| crystal | case | method | remark | result |
|---|---|---|---|---|
| tetragonal (P42/nmc) phase of Hf0.5Zr0.5O2 doped with Gd on 6.25% of cation sites, with 1.56% of the O sites vacant for charge compensation | clamped to the polar phase's (111) plane at -1% biaxial strain, in its own lowest orientation, one quasi-random Hf15Zr15Gd2O63 cell | PBEsol | the same calculation in r2SCAN+rVV10 missed its lab check; the tetragonal cell is distorted, and is tetragonal only on average; functionals disagree widely | mean strain-clamped static permittivity, electronic plus ionic 51.0; clamped out-of-plane static dielectric constant, with the fourfold axis tilted about 55° from the normal 52.6; smallest principal component of the clamped static dielectric tensor 24.5; intermediate principal component of the static permittivity tensor (clamped) 38.8; maximum principal value of the clamped static dielectric tensor (constant strain) 89.7 |
| HfO2 with the monoclinic P21/c structure, Nd acceptors on 6.25% of the cation sublattice, O-site vacancies (1.56%) providing charge compensation | clamped to the polar phase's (001) plane at +2% biaxial strain, in its own lowest orientation, one quasi-random Hf30Nd2O63 cell | LDA | not checked against measurements | mean strain-clamped static permittivity, electronic plus ionic 17.7; static permittivity normal to the film at fixed strain, with its long axis in the film's plane and its twofold axis in the film's plane 20.2; average high-frequency dielectric constant ε_∞ 4.93; smallest principal component of the clamped static dielectric tensor 14.9; intermediate principal component of the static permittivity tensor (clamped) 17.9; maximum principal value of the clamped static dielectric tensor (constant strain) 20.2 |
| perovskite SrTiO3 with 1 Ti replaced by Zr in a supercell of 4 formula units | stress-free, space group P1, pseudocubic axes a ≤ b ≤ c, single domain at 0 K and fixed strain | r²SCAN+rVV10 with PBEsol's Born charges and ε∞ | this method missed its lab check; the cell is polar, so this may be a frozen ferroelectric's response; its symmetry isn't settled; omits the quantum motion that keeps real SrTiO3 non-polar | orientationally averaged static dielectric constant 139; static dielectric constant along a 192; static permittivity ε_b 179; c-axis static dielectric constant 47.2 |
| polar orthorhombic (Pca21) ZrO2 with Y on 6.25% of the cation sites and compensating vacancies on 1.56% of the O sites | (111) film at -3% biaxial strain, one quasi-random Zr30Y2O63 cell | r2SCAN | not checked against measurements | mean strain-clamped static permittivity, electronic plus ionic 27.1; clamped out-of-plane dielectric constant of the film (static) 27.0; average high-frequency dielectric constant ε_∞ 4.95; static dielectric constant along the long a axis at fixed strain 20.7; static relative permittivity ε_r along the b axis at constant strain 25.9; static k value along the polar c axis at fixed strain 34.7 |
| tetragonal (P42/nmc) phase of ZrO2 doped with Gd on 6.25% of cation sites, with 1.56% of the O sites vacant for charge compensation | clamped to the polar phase's (111) plane at 0% biaxial strain, in its own lowest orientation, one quasi-random Zr30Gd2O63 cell | PBEsol | the same calculation in r2SCAN+rVV10 missed its lab check | mean strain-clamped static permittivity, electronic plus ionic 43.7; clamped out-of-plane static dielectric constant, with the fourfold axis tilted about 55° from the normal 41.2; smallest principal component of the clamped static dielectric tensor 22.4; intermediate principal component of the static permittivity tensor (clamped) 53.1; maximum principal value of the clamped static dielectric tensor (constant strain) 55.6 |
| La-Ta co-doped m-HfO2 (P21/c), 6.25 cat% La and 6.25 cat% Ta | clamped to the polar phase's (001) plane at +2% biaxial strain, in its own lowest orientation, one quasi-random Hf28La2Ta2O64 cell | r²SCAN+rVV10 | not checked against measurements | mean strain-clamped static permittivity, electronic plus ionic 19.5; static permittivity normal to the film at fixed strain, with its long axis in the film's plane and its twofold axis in the film's plane 22.7; average high-frequency dielectric constant ε_∞ 4.61; smallest principal component of the clamped static dielectric tensor 15.7; intermediate principal component of the static permittivity tensor (clamped) 19.5; maximum principal value of the clamped static dielectric tensor (constant strain) 23.3 |
| polar orthorhombic (Pca21) Hf0.75Zr0.25O2 with Al on 12.5% of the cation sites and compensating vacancies on 3.12% of the O sites | stress-free, one quasi-random Hf21Zr7Al4O62 cell | PBEsol | - | mean strain-clamped static permittivity, electronic plus ionic 25.6; static dielectric constant along the long a axis at fixed strain 20.3; static relative permittivity ε_r along the b axis at constant strain 26.2; static k value along the polar c axis at fixed strain 30.4 |
| Pca2_1 ZrO2:(La,Gd) with 3.12% La and 3.12% Gd on the cation sublattice and 1.56% charge-compensating V_O on the O sublattice | stress-free, one quasi-random Zr30LaGdO63 cell | r²SCAN+rVV10 | - | mean strain-clamped static permittivity, electronic plus ionic 25.6; static dielectric constant along the long a axis at fixed strain 22.0; static relative permittivity ε_r along the b axis at constant strain 26.5; static k value along the polar c axis at fixed strain 28.3 |
| perovskite compound SrTiO3 | (111) film at -1% biaxial strain, space group P1, pseudocubic axes a ≤ b ≤ c, single domain at 0 K and fixed strain | PBEsol | the same calculation in r2SCAN+rVV10 missed its lab check; a very soft mode makes the permittivity uncertain normal to the film; functionals disagree over twofold along one direction; functionals disagree on whether it's polar; the soft mode is very sensitive to the pseudopotentials; the cell is polar, so this may be a frozen ferroelectric's response; its symmetry isn't settled; omits the quantum motion that keeps real SrTiO3 non-polar | orientationally averaged static dielectric constant 660; zero-frequency dielectric constant for E ⊥ film plane 720; static dielectric constant along a 465; static permittivity ε_b 510; c-axis static dielectric constant 1010 |
| tetragonal HfO2:Zr (P42/nmc, Zr at 25% of cations) | stress-free, one quasi-random Hf24Zr8O64 cell | r2SCAN | the same calculation in r2SCAN+rVV10 missed its lab check; functionals disagree widely | mean strain-clamped static permittivity, electronic plus ionic 96.0; smallest principal component of the clamped static dielectric tensor 17.1; intermediate principal component of the static permittivity tensor (clamped) 130.4; maximum principal value of the clamped static dielectric tensor (constant strain) 140.6 |
| polar orthorhombic (Pca21) ZrO2 with Sc on 3.12% of the cation sites and V on 3.12% of the cation sites | stress-free, one quasi-random Zr30ScVO64 cell | r²SCAN+rVV10 | - | mean strain-clamped static permittivity, electronic plus ionic 27.6; static dielectric constant along the long a axis at fixed strain 23.6; static relative permittivity ε_r along the b axis at constant strain 29.3; static k value along the polar c axis at fixed strain 29.8 |
| tetragonal (P42/nmc) Hf0.5Zr0.5O2 with Zn on 9.38% of the cation sites and compensating vacancies on 4.69% of the O sites | stress-free, one quasi-random Zr15Hf14Zn3O61 cell | LDA | the same calculation in r2SCAN+rVV10 missed its lab check; the tetragonal cell is distorted, and is tetragonal only on average | mean strain-clamped static permittivity, electronic plus ionic 25.5; smallest principal component of the clamped static dielectric tensor 24.7; intermediate principal component of the static permittivity tensor (clamped) 24.7; maximum principal value of the clamped static dielectric tensor (constant strain) 27.2 |
| Ce-substituted Pca2₁ Hf0.5Zr0.5O2, 6.25% of cation sites | (111) film at 0% biaxial strain, one quasi-random Hf15Zr15Ce2O64 cell | PBEsol | not checked against measurements | mean strain-clamped static permittivity, electronic plus ionic 25.6; clamped out-of-plane dielectric constant of the film (static) 25.7; average high-frequency dielectric constant ε_∞ 5.50; static dielectric constant along the long a axis at fixed strain 22.3; static relative permittivity ε_r along the b axis at constant strain 28.0; static k value along the polar c axis at fixed strain 26.5 |
| anatase TiO2 with 1 Sr for Ti and 1 O vacancy in 16 formula units | lowest arrangement found, stress-free, space group Pm, the ideal anatase cell's axes a ≤ b, single domain at 0 K and fixed strain | r²SCAN+rVV10 with PBEsol's Born charges and ε∞ | this method missed its lab check; the cell is polar, so this may be a frozen ferroelectric's response | orientationally averaged static dielectric constant 41.4; static dielectric constant along a 38.0; static permittivity ε_b 63.2; c-axis static dielectric constant 22.9 |
| polar orthorhombic Hf0.5Zr0.5O2 (space group Pca2₁) | (101) film at +3% biaxial strain, one quasi-random Hf16Zr16O64 cell | r2SCAN | not checked against measurements | mean strain-clamped static permittivity, electronic plus ionic 31.1; clamped out-of-plane dielectric constant of the film (static) 29.0; average high-frequency dielectric constant ε_∞ 4.85; static dielectric constant along the long a axis at fixed strain 20.9; static relative permittivity ε_r along the b axis at constant strain 33.3; static k value along the polar c axis at fixed strain 39.2 |
| tetragonal (P42/nmc) phase of ZrO2 doped with Sc on 18.8% of cation sites, with 4.69% of the O sites vacant for charge compensation | stress-free, one quasi-random Zr26Sc6O61 cell | r2SCAN | the same calculation in r2SCAN+rVV10 missed its lab check | mean strain-clamped static permittivity, electronic plus ionic 30.8; smallest principal component of the clamped static dielectric tensor 24.3; intermediate principal component of the static permittivity tensor (clamped) 32.5; maximum principal value of the clamped static dielectric tensor (constant strain) 35.7 |
| monoclinic (P21/c) ZrO2 with Si on 6.25% of the cation sites and uncompensated vacancies on 1.56% of the O sites | stress-free, one quasi-random Zr30Si2O63 cell | r2SCAN | not checked against measurements | mean strain-clamped static permittivity, electronic plus ionic 19.6; average high-frequency dielectric constant ε_∞ 4.84; smallest principal component of the clamped static dielectric tensor 16.7; intermediate principal component of the static permittivity tensor (clamped) 20.0; maximum principal value of the clamped static dielectric tensor (constant strain) 22.2 |
| monoclinic (P21/c) Hf0.5Zr0.5O2 with Gd on 12.5% of the cation sites and Ta on 12.5% of the cation sites | stress-free, one quasi-random Hf12Zr12Gd4Ta4O64 cell | LDA | - | mean strain-clamped static permittivity, electronic plus ionic 19.5; smallest principal component of the clamped static dielectric tensor 15.6; intermediate principal component of the static permittivity tensor (clamped) 20.4; maximum principal value of the clamped static dielectric tensor (constant strain) 22.5 |
| anatase TiO2 with 2 Gd for Ti and 1 O vacancy in 12 formula units | lowest arrangement found, stress-free, space group P1, the ideal anatase cell's axes a ≤ b, single domain at 0 K and fixed strain | LDA | the same calculation in r2SCAN+rVV10 missed its lab check; the anatase cell is partly reconstructed | orientationally averaged static dielectric constant 26.3; static dielectric constant along a 23.8; static permittivity ε_b 28.0; c-axis static dielectric constant 27.2 |
| rutile TiO2 with 2 Sc_Ti and 1 V_O per 12-f.u. cell | lowest arrangement found, stress-free, space group Pm, the ideal rutile cell's axes a ≤ b, single domain at 0 K and fixed strain | r²SCAN+rVV10 with PBEsol's Born charges and ε∞ | this method missed its lab check; the rutile cell can't hold a distortion that may lower it; the cell is polar, so this may be a frozen ferroelectric's response; undoped rutile TiO2 comes out much too soft | orientationally averaged static dielectric constant 62.5; static dielectric constant along a 54.6; static permittivity ε_b 54.6; c-axis static dielectric constant 78.2 |
| Sn-substituted Pca2₁ ZrO2, 25% of cation sites | stress-free, one quasi-random Zr24Sn8O64 cell | LDA | - | mean strain-clamped static permittivity, electronic plus ionic 24.4; static dielectric constant along the long a axis at fixed strain 19.8; static relative permittivity ε_r along the b axis at constant strain 25.4; static k value along the polar c axis at fixed strain 28.1 |
| tetragonal (P42/nmc) ZrO2 with Ga on 6.25% of the cation sites and compensating vacancies on 1.56% of the O sites | clamped to the polar phase's (001) plane at 0% biaxial strain, in its own lowest orientation, one quasi-random Zr30Ga2O63 cell | LDA | the same calculation in r2SCAN+rVV10 missed its lab check | mean strain-clamped static permittivity, electronic plus ionic 38.8; clamped out-of-plane static dielectric constant with the c axis lying in the film plane 47.8; smallest principal component of the clamped static dielectric tensor 20.0; intermediate principal component of the static permittivity tensor (clamped) 47.8; maximum principal value of the clamped static dielectric tensor (constant strain) 48.5 |
| anatase TiO2 | (100) film at +0.5% biaxial strain, space group Imma, the ideal anatase cell's axes, single domain at 0 K and fixed strain | PBEsol | the same calculation in r2SCAN+rVV10 missed its lab check | orientationally averaged static dielectric constant 53.3; zero-frequency dielectric constant for E ⊥ film plane 59.7; static dielectric constant along a 59.7; static permittivity ε_b 70.1; c-axis static dielectric constant 30.0 |
| tetragonal P42/nmc ZrO2 with Y and Nb substituting 3.12% and 3.12% of the cations, respectively | stress-free, one quasi-random Zr30YNbO64 cell | LDA | the same calculation in r2SCAN+rVV10 missed its lab check | mean strain-clamped static permittivity, electronic plus ionic 39.6; smallest principal component of the clamped static dielectric tensor 21.3; intermediate principal component of the static permittivity tensor (clamped) 46.3; maximum principal value of the clamped static dielectric tensor (constant strain) 51.2 |
| Pca2_1 ZrO2:(La,Al) with 3.12% La and 3.12% Al on the cation sublattice and 1.56% charge-compensating V_O on the O sublattice | stress-free, one quasi-random Zr30LaAlO63 cell | r2SCAN | - | mean strain-clamped static permittivity, electronic plus ionic 26.1; static dielectric constant along the long a axis at fixed strain 22.9; static relative permittivity ε_r along the b axis at constant strain 26.8; static k value along the polar c axis at fixed strain 28.6 |
| HfO2 with the monoclinic P21/c structure, La acceptors on 6.25% of the cation sublattice, O-site vacancies (1.56%) providing charge compensation | clamped to the polar phase's (111) plane at -3% biaxial strain, in its own lowest orientation, one quasi-random Hf30La2O63 cell | LDA | not checked against measurements | mean strain-clamped static permittivity, electronic plus ionic 18.7; ε_zz(0) at fixed strain, z along the film normal, long axis ≈55° and twofold axis ≈55° from z, z within its acute angle 19.9; average high-frequency dielectric constant ε_∞ 5.04; smallest principal component of the clamped static dielectric tensor 14.5; intermediate principal component of the static permittivity tensor (clamped) 19.3; maximum principal value of the clamped static dielectric tensor (constant strain) 22.2 |
| tetragonal (P42/nmc) ZrO2 with S on 3.12% of the anion sites | stress-free, Zr32O62S2 cell | PBEsol | the same calculation in r2SCAN+rVV10 missed its lab check; the tetragonal cell is distorted, and is tetragonal only on average; functionals disagree widely | mean strain-clamped static permittivity, electronic plus ionic 59.6; smallest principal component of the clamped static dielectric tensor 21.0; intermediate principal component of the static permittivity tensor (clamped) 53.8; maximum principal value of the clamped static dielectric tensor (constant strain) 104.0 |
| tetragonal P42/nmc Hf0.5Zr0.5O2 with Y and Nb substituting 12.5% and 12.5% of the cations, respectively | stress-free, one quasi-random Hf12Zr12Y4Nb4O64 cell | LDA | the same calculation in r2SCAN+rVV10 missed its lab check | mean strain-clamped static permittivity, electronic plus ionic 35.7; smallest principal component of the clamped static dielectric tensor 24.3; intermediate principal component of the static permittivity tensor (clamped) 38.6; maximum principal value of the clamped static dielectric tensor (constant strain) 44.2 |
| monoclinic Hf0.5Zr0.5O2 of space group P21/c doped with Gd at a 3.12% cation-site fraction and F at a 1.56% anion-site fraction | stress-free, one quasi-random Zr16Hf15GdO63F cell | LDA | - | mean strain-clamped static permittivity, electronic plus ionic 18.3; smallest principal component of the clamped static dielectric tensor 15.0; intermediate principal component of the static permittivity tensor (clamped) 19.1; maximum principal value of the clamped static dielectric tensor (constant strain) 20.9 |
| superlattice of alternating rutile TiO2 and ZrO2 layers in the (110) orientation | 2 and 2 cation planes in turn, stress-free, space group P-1, the ideal rutile cell's axes a ≤ b, single domain at 0 K and fixed strain | PBEsol | the same calculation in r2SCAN+rVV10 missed its lab check; undoped rutile TiO2 comes out much too soft | orientationally averaged static dielectric constant 56.1; total (electronic + ionic) out-of-plane dielectric constant 55.7; static dielectric constant along a 40.0; static permittivity ε_b 42.5; c-axis static dielectric constant 85.9 |
| tetragonal (P42/nmc) phase of Hf0.25Zr0.75O2 doped with Y on 12.5% of cation sites, with 3.12% of the O sites vacant for charge compensation | stress-free, one quasi-random Zr21Hf7Y4O62 cell | r²SCAN+rVV10 | this method missed its lab check; the tetragonal cell is distorted, and is tetragonal only on average | mean strain-clamped static permittivity, electronic plus ionic 33.0; smallest principal component of the clamped static dielectric tensor 28.7; intermediate principal component of the static permittivity tensor (clamped) 34.5; maximum principal value of the clamped static dielectric tensor (constant strain) 35.9 |
| perovskite compound BaTiO3 | (001) film clamped to the lattice of SrVO3, space group P4mm, pseudocubic axes a ≤ b, single domain at 0 K and fixed strain | r²SCAN+rVV10 with PBEsol's Born charges and ε∞ | this method missed its lab check; the cell is polar, so this may be a frozen ferroelectric's response | orientationally averaged static dielectric constant 36.3; zero-frequency dielectric constant for E ⊥ film plane 16.5; static dielectric constant along a 46.2; static permittivity ε_b 46.2; c-axis static dielectric constant 16.5 |